Calculated properties

compound  system  theory  remark  ⁷⁵As NQCC [MHz]  site spin magnetisation (Voronoi-cell integration) [electrons]
gallium arsenide  complex of silicon at the arsenic position and zinc at the gallium position, charge -1, spin 1/2, about C3v symmetry, nucleus: As with 1 Zn at 2.43 Å and 3 Ga at 2.43 to 2.44 Å, 4.02 Å from the atom with the most spin, mean of 3 alike  r2SCAN on HSE06 geometries  -  -52.2  0.035
gallium nitride  complex of arsenic at the nitrogen position and iron at the gallium position, charge +2, spin 5/2, about Cs symmetry, nucleus: As with 1 Fe at 2.32 Å and 3 Ga at 2.35 to 2.42 Å, part of the defect, 2.32 Å from the atom with the most spin  r2SCAN on HSE06 geometries  a state with opposed spins is lower; not HSE06's ground state; not a gapped ground state in this method  -180  0.144